HSE06 run on BaAl2Si2O8 [P21/c] finished: free path beyond which half of the heat is carried at 300 K by the Boltzmann equation in HSE06 = 35.8 nm, share of the heat-carrying phonons' scattering that is by four-phonon collisions at 300 K by the Boltzmann equation in HSE06 = 8.1 %, lattice thermal conductivity in its best direction at 300 K by the Boltzmann equation in HSE06 = 3.49 W/(m K)
HSE06 run on ZnNi9O10 [P-1, no. 2] finished: free path beyond which half of the heat is carried at 300 K by the Boltzmann equation in HSE06 = 84.7 nm, share of the heat-carrying phonons' scattering that is by four-phonon collisions at 300 K by the Boltzmann equation in HSE06 = 6.1 %
HSE06 run on FeO [C2/c, no. 15] finished: free path beyond which half of the heat is carried at 300 K by the Boltzmann equation in HSE06 = 15.6 nm, share of the heat-carrying phonons' scattering that is by four-phonon collisions at 300 K by the Boltzmann equation in HSE06 = 8.1 %
HSE06 run on HgGaAlSiAs4 [P-42_1m, no. 113] finished: free path beyond which half of the heat is carried at 300 K by the Boltzmann equation in HSE06 = 202.0 nm, mean lattice thermal conductivity with one isotope of each element at 300 K by the Boltzmann equation in HSE06 = 7.61 W/(m K), share of the heat-carrying phonons' scattering that is by four-phonon collisions at 300 K by the Boltzmann equation in HSE06 = 13.2 %, share of the lattice thermal conductivity in HSE06 at 300 K that is left in grains of 50 nm = 36 %
HSE06 run on Sr4BiO7 [P21] finished: free path beyond which half of the heat is carried at 300 K by the Boltzmann equation in HSE06 = 20.5 nm, share of the heat-carrying phonons' scattering that is by four-phonon collisions at 300 K by the Boltzmann equation in HSE06 = 6.0 %
HSE06 run on Mg2Al3CrS8 [R-3m] finished: free path beyond which half of the heat is carried at 300 K by the Boltzmann equation in HSE06 = 89.2 nm, share of the heat-carrying phonons' scattering that is by four-phonon collisions at 300 K by the Boltzmann equation in HSE06 = 3.9 %
HSE06 run on triclinic Gd2Si2O7 finished: free path beyond which half of the heat is carried at 300 K by the Boltzmann equation in HSE06 = 8.1 nm, share of the heat-carrying phonons' scattering that is by four-phonon collisions at 300 K by the Boltzmann equation in HSE06 = 10.2 %
HSE06 run on Ga2V3O8 [C2/c] finished: free path beyond which half of the heat is carried at 300 K by the Boltzmann equation in HSE06 = 140.3 nm, share of the heat-carrying phonons' scattering that is by four-phonon collisions at 300 K by the Boltzmann equation in HSE06 = 2.7 %
HSE06 run on NaZnSb [P4/nmm, no. 129] finished: free path beyond which half of the heat is carried at 300 K by the Boltzmann equation in HSE06 = 7.3 nm, share of the heat-carrying phonons' scattering that is by four-phonon collisions at 300 K by the Boltzmann equation in HSE06 = 14.0 %
HSE06 run on MnRh2O4 [P2/m] finished: free path beyond which half of the heat is carried at 300 K by the Boltzmann equation in HSE06 = 10.4 nm, share of the heat-carrying phonons' scattering that is by four-phonon collisions at 300 K by the Boltzmann equation in HSE06 = 16.9 %
HSE06 run on CoAl5(BO3)6 [P2_1/c, no. 14] finished: free path beyond which half of the heat is carried at 300 K by the Boltzmann equation in HSE06 = 44.3 nm, mean lattice thermal conductivity with one isotope of each element at 300 K by the Boltzmann equation in HSE06 = 31.20 W/(m K), share of the heat-carrying phonons' scattering that is by four-phonon collisions at 300 K by the Boltzmann equation in HSE06 = 2.2 %, lattice thermal conductivity in its best direction at 300 K by the Boltzmann equation in HSE06 = 34.58 W/(m K)
HSE06 run on LiVRuSi [P4/nmm, no. 129] finished: free path beyond which half of the heat is carried at 300 K by the Boltzmann equation in HSE06 = 21.9 nm, share of the heat-carrying phonons' scattering that is by four-phonon collisions at 300 K by the Boltzmann equation in HSE06 = 5.5 %, rise in the lattice thermal conductivity in HSE06 at 300 K with one isotope of each element = 7.9 %
HSE06 run on Ni5Al6O14 [P-1, no. 2] finished: free path beyond which half of the heat is carried at 300 K by the Boltzmann equation in HSE06 = 111.8 nm, share of the heat-carrying phonons' scattering that is by four-phonon collisions at 300 K by the Boltzmann equation in HSE06 = 5.0 %
HSE06 run on Cu2Ta4O11 [C222_1, no. 20] finished: free path beyond which half of the heat is carried at 300 K by the Boltzmann equation in HSE06 = 15.0 nm, mean lattice thermal conductivity with one isotope of each element at 300 K by the Boltzmann equation in HSE06 = 2.56 W/(m K), share of the heat-carrying phonons' scattering that is by four-phonon collisions at 300 K by the Boltzmann equation in HSE06 = 9.8 %
HSE06 run on LiAlSi7As2 [P-3m1, no. 164] finished: free path beyond which half of the heat is carried at 300 K by the Boltzmann equation in HSE06 = 66.5 nm, share of the heat-carrying phonons' scattering that is by four-phonon collisions at 300 K by the Boltzmann equation in HSE06 = 8.5 %